a free-standing (001) film of 6 cation layers cut from antipolar orthorhombic (Pbca) ZrO2, indexed on a 10.1 × 5.3 × 5.1 Å cell, bare, doped with 1 La for Zr and 1 interstitial H per 53 Å² cell, dopants in the outermost cation layer / r2SCAN on r2SCAN+rVV10 geometries (remark: the same calculation in r2SCAN+rVV10 missed its lab check; includes a lasting rearrangement of the host; includes a rearrangement of a face with the dopants in the middle) / segregation energy relative to the film center (negative if favorable) -2.544 eV per La
gas-phase reaction SiI2(CH3)(N(CH3)2) + HI → SiI3N(CH3)2 + CH4 / ωB97M-V//ωB97X-D3(BJ) / Eckart tunnelling factor κ at 100 °C for the highest TS 1 / Eckart tunnelling factor κ at 200 °C for the highest TS 1 / Eckart tunnelling factor κ at 300 °C for the highest TS 1 / Eckart tunnelling factor κ at 400 °C for the highest TS 1